oxygen interstitial defect in a-In-Zn-O, In/Zn = 1/3, at a site where it rests at charge 0 as a peroxide ion, with O bonded to Zn at 1.98 Å, In at 2.18 Å, and O bonded to Zn at 1.94 Å, Zn at 2.08 Å, In at 2.27 Å, Fermi level at the conduction band minimum, against ½O2; HISS (remark: a learned potential made the glass; not checked against measurements, and a related check on crystals missed; one site in one model; includes a lasting rearrangement of the glass); formation energy of the defect in the 0 charge state: 0.82 eV
diamond cubic Si [Fd-3m], C on Si's site next to Zn on Si's site, charge -1, spin 1/2, about Cs symmetry; PBEsol on HSE06 geometries; total net spin on carbon atoms: 0.01 electrons; total net spin on silicon atoms: 0.90 electrons; total net spin on zinc atoms: 0.09 electrons
a-Si3N4 surface bearing 4.3 NH2 groups and 4.3 NH groups per nm², reaction N-H* + Ru(PhEt)(Et-chd) → N-Ru(Et-chd)(PhEt·H)* (Ru(PhEt)(Et-chd) = (1-ethyl-1,4-cyclohexadiene)(ethylbenzene)ruthenium) at a full inhibitor layer of acetylacetone (enol) (bound by Hacac + NH2* → C5H7O2* + NH3; 3.4 per nm²), 1.16 nm² periodic slab, gas held at 10 Pa; transition-state theory on HSE06-D3(BJ)//r2SCAN+rVV10 (remark: not checked against measurements; crowded by its periodic images; from a constrained structure, not a true saddle; its edge-sharing tetrahedra may be unusually reactive; one patch of a glass that a learned potential made; the slab has a lower form; with estimated vibrations); common logarithm of the forward reaction rate coefficient (per second, from the adsorbed state) at 250 °C: -69.8
the reaction SiClI2* → SiClI* + I* on Si-terminated TaSi2(10-12); harmonic transition-state theory on optB88-vdW//rev-vdW-DF2 (remark: the same calculation in rev-vdW-DF2 missed its lab check on barriers; the surface itself rearranges); log10 of the backward rate constant in site⁻¹ s⁻¹ at 300 °C and unit coverages: 8.9
wurtzite Al0.83Sc0.17N with La on 8.33% of the cation sites, stress-free, one quasi-random Al36Sc8La4N48 cell; LDA; open-circuit longitudinal sound velocity along the c axis: 8.57 km/s
Ru at the Σ5 (310)[001] symmetric tilt grain boundary in fcc Cu, boundary loaded with 1.24 solute atoms per nm²; PBEsol (remark: the same calculation in r2SCAN missed its lab check); ΔE_seg of the lowest-energy segregation site vs. the most stable bulk Cu site (negative = favourable): -0.24 eV
clean Pt(111) surface, HfCl4 adsorbed on a full inhibitor layer of (dimethylamino)trimethylsilane (bound by SiMe3(NMe2) → SiC5H14N* + ½ H2; 1.8 per nm²), 1.67 nm² supercell; transition-state theory on r2SCAN+rVV10 (remark: not checked against measurements; it binds more strongly between the inhibitors; rates may be too high at low temperature; with estimated vibrations); molecular desorption activation energy from the local Arrhenius slope at 250 °C: 0.40 eV; log10 of the frequency factor for molecular desorption in s⁻¹ at 250 °C: 16.5; log10 of the molecular desorption rate constant in s⁻¹ at 150 °C: 11.7; log10 of the molecular desorption rate constant in s⁻¹ at 250 °C: 12.6
isolated system of one neutral aluminum atom and one neutral sulfur atom, spin-polarized (unrestricted), lowest state found; scalar-relativistic r2SCAN; S² expectation value at an internuclear distance of 0.4 Å: 3.76; S² expectation value at an internuclear distance of 0.45 Å: 0.90; S² expectation value at an internuclear distance of 0.5 Å: 0.75; S² expectation value at an internuclear distance of 0.6 Å: 0.75; S² expectation value at an internuclear distance of 0.7 Å: 0.76; S² expectation value at an internuclear distance of 0.8 Å: 0.76
O interstitial in amorphous InGaZnO4, at a site where it rests at charge 0 as a peroxide ion, with O bonded to Ga at 1.88 Å, Zn at 1.98 Å, and O bonded to Zn at 2.02 Å, In at 2.45 Å, Fermi level at the conduction band minimum, against ½O2; DD-PBE0 (remark: a learned potential made the glass; not checked against measurements, and a related check on crystals missed; one site in one model); formation energy of the defect in the 0 charge state: 0.91 eV
a free-standing (111) film of 5 cation layers cut from monoclinic (P21/c) Hf0.5Zr0.5O2, Hf and Zr in alternate planes, at -1.5% biaxial strain, bare; LDA on r2SCAN+rVV10 geometries (remark: not checked against measurements); γ_surf (mean of both faces, relative to the equally strained crystal): 1.53 J/m^2; energy relative to the unstrained bulk monoclinic (P21/c) phase: 454.4 meV per cation; relative energy of the identically strained bulk counterpart (unstrained monoclinic P21/c bulk taken as zero): 0.3 meV per cation; absolute vacuum-level difference between the two surfaces: 0.03 eV
clean Rh(111) surface, surface Rh atom (bonded to 9 Rh, and to O of the adsorbate; 0.1 Å above the adsorbate-free surface's top heavy atom) beside intact adsorbed acetic acid, θ = 1.01 nm⁻²; r2SCAN ΔSCF on r2SCAN+rVV10 geometries; Rh 3d5/2 XPS peak position on a Fermi-referenced binding-energy scale calibrated with one measured line: 307.10 eV; Rh 3d5/2 binding energy shift relative to the substrate peak: -0.12 eV; Rh 3d5/2 BE shift from the substrate line (initial-state part only): -0.21 eV; final-state contribution to the Rh 3d5/2 core-level shift relative to the substrate peak: 0.09 eV
CF2(ads) on bare monoclinic-phase ZrO2(-111), molecular adsorption, coverage 0.75 nm⁻²; r2SCAN+rVV10 (remark: partly dissociated, with a bond stretched by over 18%; at best metastable, as a reacted form is lower in r2SCAN+rVV10; a bond of the surface opens); deformation energy of the surface: 1.18 eV; ΔE_def of the adsorbate: 0.74 eV; interaction energy between the deformed adsorbate and the deformed surface: -4.05 eV; E_c^nl contribution to E_ads: -0.21 eV; ΔZPVE upon adsorption: 0.09 eV; harmonic wavenumber of the highest-frequency adsorbate mode: 1158 cm⁻¹
hydroxylated monoclinic HfO2(-111), with 2.3 terminal OH and 2.3 bridging OH per nm², reaction O-H* + SiH3(NSi2H6) → O-SiH3* + disilazane (first ligand exchange), 1.31 nm² cell; r2SCAN+rVV10 (remark: other bonds change too); d_Si-O (new bond, final state): 1.62 Å
hydroxyl-covered (0001) face of alpha-Al2O3 with 15.3 bridged OH groups/nm², band of the O-H stretch of hydrogen-bonded OH bonded to two Al (the 2nd highest in wavenumber of 3 such; 3 modes per cell) at the reacting site after the step O-H* + MoF6 → O-MoF5* + HF, cell area 1.4 nm²; PBEsol (remark: such values missed their lab check in r2SCAN+rVV10; the product may have lower forms); intensity-weighted harmonic frequency ΣI_iω_i/ΣI_i: 3613 cm⁻¹
reaction of HCl with InCl2(PH2)(H2O) in water to give PH3 and InCl3(H2O), solutes in molecular (undissociated) form, 1 M in pure water, implicit solvation only; ωB97M-V/C-PCM//B3LYP-D4 (remark: checked against only a few measurements); reaction Gibbs energy Δ_rG at 25 °C: -46.0 kJ/mol
gas-phase dissociation SeCl(NEtMe)⁺ → SeCl + NEtMe⁺ (rearranged); ωB97M-V//ωB97X-D3(BJ) (remark: not checked against measurements; the ion is at best metastable); 0 K dissociation energy: -0.58 eV
the aqueous oxidation of the Si-Si bond of SiH2(OH)-Si(OH)3 (a cluster model of silicon) by peracetic acid, 3 further explicit waters, etchant at 1 mol/L, multistep oxidation; ωB97M-V/C-PCM//B3LYP-D4 (remark: this method missed its lab check); Gibbs free energy barrier at 25 °C (largest rise from the reactants or any preceding minimum): 86.5 kJ/mol; base-10 logarithm of the per-bond Eyring rate in s⁻¹ at 25 °C and an etchant concentration of 1 mol L⁻¹: -2.4
Ga dangling bond (backed by three N) with added OH near the interface of SiO2 on the polar faces of GaN, in the GaN, 0.7 Å away from interface 1 with SiO2, gallium face (0001); HSE06 (remark: one site in one model; the site was built around H, so may be tight; a lower structure may be missing; the defect moves or rebonds away from this site; not checked against measurements); E_bind (>0 = bound) relative to free OH•, charge +1 before and after: 3.26 eV; binding energy (positive if bound) relative to a free OH radical (Fermi level at the VBM of GaN): 5.85 eV; binding energy (positive if bound) relative to a free OH radical (Fermi level at mid-gap of GaN): 4.24 eV
bond scission CH3CH2OH(a) → CH3CH2O(a) + H(a) on Ru(0001) with an ethylbenzene adlayer of 1.3 molecules/nm², 1.59 nm² cell, PhEt: ethylbenzene; r2SCAN+rVV10//rev-vdW-DF2 (remark: the same calculation in rev-vdW-DF2 missed its lab check on clean surfaces' barriers); barrier height from the adsorbed reactant to the transition state: 0.72 eV; reverse activation energy relative to the separately adsorbed products: 1.46 eV
Co-for-Al substitution at the (112)[1-10] symmetric tilt grain boundary in the θ phase CuAl2, areal solute density 1/0.83 nm⁻²; PBEsol (remark: not checked against measurements; a lower, rearranged form isn't counted; the fracture surfaces are metastable); free-surface minus interface segregation energy per solute atom (Rice-Wang, negative = embrittling), with the solute at its as-cleaved surface site: 1.04 eV
splitting of the Si–Si bond of the SiGe model cluster Si(GeH3)2(OH)-SiH3 in water with HF2⁻ as the etching species, explicit solvation by 3 further H2O, 1 mol dm⁻³ etchant, by an associative mechanism; r2SCAN-D4/SMD//B3LYP-D4 (remark: this method missed its lab check; the change with temperature is unreliable); base-10 logarithm of the per-bond Eyring rate in s⁻¹ at 80 °C and an etchant concentration of 1 mol L⁻¹: 0.1
dissociative electron ionisation of an isolated GeH2(OH) molecule giving neutral GeH(OH), H⁺ and 2 outgoing electrons; ωB97M-V//ωB97X-D3(BJ) (remark: not checked against measurements); thermochemical reaction threshold ΔE(0 K): 15.18 eV
CrB-type zirconium monosilicide; rev-vdW-DF2 (remark: not checked against measurements); Gibbs free energy of formation at 200 °C (harmonic approximation): -0.907 eV atom⁻¹; Gibbs free energy of formation at 300 °C (harmonic approximation): -0.902 eV atom⁻¹; Gibbs free energy of formation at 400 °C (harmonic approximation): -0.896 eV atom⁻¹
clean (100) surface of TiN, reaction Mo(NMe2)4 → C8H23MoN4* + H* (by C-H scission, on the surface's metal atoms; Mo(NMe2)4 = tetrakis(dimethylamido)molybdenum) at a full inhibitor layer of bis(dimethylamino)dimethylsilane (bound by SiMe2(NMe2)2 → SiC4H12N* + C2H6N*; 1.1 per nm²), less one molecule per cell,, 1.78 nm² supercell; optB88-vdW//r2SCAN+rVV10 (remark: not checked against measurements); ΔE_TS (vs. separated reactants): -0.64 eV; barrier height measured from the adsorbed state: 2.27 eV; inhibitor-induced shift in transition-state energy (inhibited minus uninhibited surface, each at its best site): 2.03 eV; ΔE_r for forming the adsorbed products from the non-interacting reactants: -2.53 eV
aqueous [FeF3(OH)(H2O)2]⁻, distorted octahedral, sextet; B3LYP-D4/C-PCM with no outer waters; highest vibrational wavenumber in the harmonic approximation: 3833 cm⁻¹
an extra Na atom in amorphous MgAl2O4, charge +1, mean over cells; DD-PBE0 on r2SCAN geometries (remark: not checked against measurements; a learned potential made the glass); barrier to diffuse 10 Å from its lowest-energy site: 2.32 eV
gaseous NiCl2, name: nickel dichloride; ωB97M-V//ωB97X-D3(BJ); Ni 3d character of the excess-electron orbital in the relaxed anion: 88 %; Cl 3p character of the excess-electron orbital in the relaxed anion: 11 %; r_rms of the extra electron's orbital in the relaxed anion: 1.1 Å
amorphous SiO2 with 4.1 OH per nm², methoxo(methyl)bis(methylcyclopentadienyl)hafnium adsorbed, 1.45 nm² cell, gas at 10 Pa; transition-state theory on optB88-vdW//r2SCAN+rVV10 (remark: not checked against measurements; one patch of a glass that a learned potential made; the reference surface relaxed to a lower form; the slab has a lower form); log10(equilibrium coverage) of the molecularly adsorbed species at 250 °C, as a fraction of sites and with reactions neglected: 0.0
cubic PtSbS [P2_13], r2SCAN-relaxed structure; r2SCAN + SOC; ballistic conductance per unit area across the (001) plane: 0.263 ×10¹⁵ S/m²; ballistic conductance per unit area across the (110) plane: 0.263 ×10¹⁵ S/m²; ballistic conductance per unit area across the (111) plane: 0.270 ×10¹⁵ S/m²
Ga2O3 with an amorphous structure, O atom (neighbours Ga at 1.91 Å (which has 4 O), Ga at 1.96 Å (4 O), Ga at 1.99 Å (4 O); 2.26 Å from the defect) at an O vacancy holding one H (charge 0; as H on metal; the missing O was bonded to 3 Ga; nearest metals Ga at 1.8 Å, Ga at 2.0 Å, Ga at 2.6 Å, Ga at 2.7 Å and Ga at 3.0 Å); r²SCAN (remark: a learned potential made the glass; it may ionize in a larger cell; this form is never the stable one in HSE06); s-like net spin within the atom's PAW radius: 0.021 electrons; p-projected spin density integrated over the atomic PAW sphere: 0.058 electrons
*CH3C(CH2)(CH3)NH2 → *CH3C(CH)(CH3)NH2 + *H over Mo(110); optB88-vdW//rev-vdW-DF2 (remark: not checked against measurements); Δ_rE for separately adsorbed species: -0.58 eV
cubic ruthenium aluminide [Pm-3m], free-standing (100) nanofilm (thickness 1.04 nm), 7 atomic layers, Al-terminated on both sides, ordered O adlayer of 5.6 atoms/nm² on the top surface; RPBE on rescaled r2SCAN geometries; electronic density of states D(E_F) per atom of the conducting material: 0.535 states/(eV atom)